Crystal, Symmetry, Case, Theory, Remark, Result
Ga3As2Sb, Imm2, "-3% biaxial strain in the (100) plane, other dimensions held", PBEsol, without LO-TO splitting, highest phonon wavenumber at q = 0 (without LO–TO splitting) 291 cm-1
WVS2Te2, P3m1, "+4.5% biaxial strain in the (0001) plane, other dimensions held", PBE+D3(BJ), -, total DOS at the Fermi energy 0.426 states/eV per atom; spin polarization near the Fermi level -70.59 %; largest local spin magnetic moment μ_spin 0.683 Bohr magnetons; strain energy 46.95 meV atom⁻¹; ⟨σ_∥⟩ (tension positive) 7.750 GPa